When WTaO4 in No. 113 is calculated with r2SCAN, the resistivity ρ at 300 K is 53.1 uOhm cm. We ran HSEsol+SOC on InScAg2Br6 in No. 146 and found that its computed Eg is 3.09 eV. When Al5P4As in I-4 (at 0.5 GPa) is calculated with HLE16, the computed Eg is 2.77 eV. When Ag2TiF6 in P-31m is calculated with LDA+U (remark: doubtful: it relaxed to a cell whose proportions differ from the given one's by over 8%), the atomic volume is 13.4 A^3/atom.